Calculated properties

- Lu2AsPO8 (space group No. 119): HSE06 hybrid DFT (remark: doubtful: it includes the strain energy of another functional's geometry) mixing enthalpy with respect to I41/amd LuPO4 and I41/amd LuAsO4 5.746 meV/atom